Computed values

When a (001)-oriented surface of rhodium silicide (P21/c) (t_film = 10.2 Å) is calculated with DFT (PBEsol), the near-Fermi-level density of states (DOS, window half-width ≈ 0.2 eV) is 0.326 states/eV per atom.